tungsten phosphide (WP) in I4_1md, #109
functional: LAK
density of states within about 0.2 eV of the Fermi level: 0.500 states/eV per atom
mean Fermi velocity: 4.956 10⁵ m/s

Sn2FeTaO6 in P4/mmm
functional: PBE
density of states within about 0.2 eV of the Fermi level: 0.341 states/eV per atom
spin polarisation near the Fermi level: -55.77 %
largest spin moment on one atom: 2.890 μB

Sr2CoMnO5 in P4/mmm
functional: BLYP
density of states within about 0.2 eV of the Fermi level: 0.657 states/eV per atom
spin polarisation near the Fermi level: -73.09 %
largest spin moment on one atom: 2.898 μB

rammelsbergite (nickel diarsenide), (001) in-plane biaxial strain of +2.4%, no out-of-plane cell relaxation
functional: SCAN
density of states within about 0.2 eV of the Fermi level: 0.396 states/eV per atom

Ti2SiGe in Pmmm, +2.25% shear strain between [001] and [010]
functional: PBE
density of states within about 0.2 eV of the Fermi level: 0.606 states/eV per atom
energy relative to the unstrained cell: -0.614 meV/atom
shear stress: -0.486 GPa

mackinawite (ferrous sulfide) in P4/nmm, #129
functional: rVV10
density of states within about 0.2 eV of the Fermi level: 0.534 states/eV per atom
mean Fermi velocity: 3.064 10⁵ m/s
shear modulus (Hill average): 28.73 GPa
Young's modulus (Hill average): 73.07 GPa
elastic constant C11: 153.7 GPa
elastic constant C12: 92.36 GPa

zirconium ditelluride (ZrTe2), 2D form, under an in-plane biaxial strain of +6%
functional: LDA
density of states within about 0.2 eV of the Fermi level: 0.192 states/eV per atom
energy relative to the unstrained cell: 42.46 meV/atom
mean in-plane stress, positive in tension: 2.558 N/m

Al2NiTa in I4/mmm, #139
functional: PBEsol
density of states within about 0.2 eV of the Fermi level: 0.707 states/eV per atom
mean Fermi velocity: 3.229 10⁵ m/s

lead tetraiodide (PbI4) in P-43m, #215
functional: LDA (VWN)
density of states within about 0.2 eV of the Fermi level: 0.936 states/eV per atom

anti-rutile dititanium nitride, (001) in-plane biaxial strain of -2.4%, no out-of-plane cell relaxation
functional: r²SCAN
density of states within about 0.2 eV of the Fermi level: 0.440 states/eV per atom
energy relative to the unstrained cell: 25.39 meV/atom
mean in-plane stress, positive in tension: -14.20 GPa

NiPt2CoSi2 in R3m, #160
functional: r²SCAN
density of states within about 0.2 eV of the Fermi level: 0.314 states/eV per atom

CuNi in P-6m2, #187
functional: r²SCAN
remark: doubtful
density of states within about 0.2 eV of the Fermi level: 0.785 states/eV per atom

ZnPdMg2 in P4/mmm, #123
functional: PBE
density of states within about 0.2 eV of the Fermi level: 0.310 states/eV per atom

Zr2Te3 in R-3, #148, +0.5% [0001] uniaxial strain
functional: PBE
density of states within about 0.2 eV of the Fermi level: 0.470 states/eV per atom

Ga3NAs2 in P3m1, #156
functional: PBEsol
density of states within about 0.2 eV of the Fermi level: 0.100 states/eV per atom

Pt2Mo-type Ni2V, -1% [100] uniaxial strain
functional: r²SCAN
density of states within about 0.2 eV of the Fermi level: 0.798 states/eV per atom
mean Fermi velocity: 3.744 10⁵ m/s
energy relative to the unstrained cell: 0.744 meV/atom
uniaxial stress, positive in tension: -2.236 GPa

TiHfB2 in P2_1/m, #11, -0.5% (001) biaxial strain
functional: PBEsol
density of states within about 0.2 eV of the Fermi level: 0.509 states/eV per atom

Ag2NiSn in Pmn21, -1.6% biaxial strain in the (010) plane
functional: PBEsol
density of states within about 0.2 eV of the Fermi level: 0.468 states/eV per atom
energy relative to the unstrained cell: 3.012 meV/atom
mean in-plane stress, positive in tension: -1.847 GPa

Al3CuAg in P2/m, #10, +1% [100] uniaxial strain
functional: PBEsol
density of states within about 0.2 eV of the Fermi level: 0.271 states/eV per atom
energy relative to the unstrained cell: 0.648 meV/atom
uniaxial stress, positive in tension: 1.244 GPa

TiRuCN in P3m1, #156
functional: r²SCAN
density of states within about 0.2 eV of the Fermi level: 0.547 states/eV per atom

GaLi2 in P-62m, #189
functional: WC
remark: doubtful
density of states within about 0.2 eV of the Fermi level: 0.300 states/eV per atom

NiPtFe in P3m1, #156
functional: PBE
density of states within about 0.2 eV of the Fermi level: 0.899 states/eV per atom
mean Fermi velocity: 3.902 10⁵ m/s
spin polarisation near the Fermi level: -59.43 %
largest spin moment on one atom: 2.847 μB
Drude plasma energy (mean over directions): 6.408 eV
Drude plasma energy (in the basal plane): 6.997 eV

PdAuBi8 in C222, -2% biaxial strain in the (100) plane
functional: r²SCAN
density of states within about 0.2 eV of the Fermi level: 0.565 states/eV per atom
energy relative to the unstrained cell: 6.487 meV/atom
mean in-plane stress, positive in tension: -1.690 GPa

Sn2CuAg5 in Pmm2, #25, +1.5% [100] uniaxial strain
functional: PBEsol
density of states within about 0.2 eV of the Fermi level: 0.260 states/eV per atom
energy relative to the unstrained cell: 1.170 meV/atom
uniaxial stress, positive in tension: 1.510 GPa

B2 ruthenium aluminide, +2% (111) biaxial strain
functional: PBE
density of states within about 0.2 eV of the Fermi level: 0.847 states/eV per atom
mean Fermi velocity: 5.242 10⁵ m/s
energy relative to the unstrained cell: 13.47 meV/atom
mean in-plane stress, positive in tension: 7.768 GPa

copper gallium oxide (CuGaO2) in Cmc2_1, #36
functional: LDA
density of states within about 0.2 eV of the Fermi level: 0.384 states/eV per atom

TaWC2 in P4/mmm
functional: PBE
density of states within about 0.2 eV of the Fermi level: 0.406 states/eV per atom
mean Fermi velocity: 8.293 10⁵ m/s

AlSnCu in Fmmm, #69
functional: LDA
density of states within about 0.2 eV of the Fermi level: 0.363 states/eV per atom

In2NP in P3m1, #156
functional: PBE+D3
density of states within about 0.2 eV of the Fermi level: 0.127 states/eV per atom

NbTaCN in P4/mmm, #123
functional: PBE
density of states within about 0.2 eV of the Fermi level: 0.401 states/eV per atom
mean Fermi velocity: 8.511 10⁵ m/s
shear modulus (Hill average): 183.5 GPa
Young's modulus (Hill average): 462.1 GPa
elastic constant C11: 548.1 GPa
elastic constant C12: 273.4 GPa

cubic antiperovskite AlLa3N
functional: PBE
density of states within about 0.2 eV of the Fermi level: 0.470 states/eV per atom

B2NP in P-3m1, #164
functional: LDA
density of states within about 0.2 eV of the Fermi level: 0.279 states/eV per atom
mean Fermi velocity: 9.877 10⁵ m/s